First-principles data

compound	space group	case	theory	volume [Å³/atom]
In2BSb3	P-3m1, trigonal	+1% (11-20) biaxial strain	PET-OMAD-S (machine-learned potential)	23